Computed values

With r2SCAN meta-GGA, we obtain for Y2OsNiGe4 in Pm a volume of 18.6 Å³ per atom.